- Na3Ba3As2Bi (P-62m), (10-10) surface, 7.1 Å film: r2SCAN meta-GGA surface energy γ 0.57 J/m²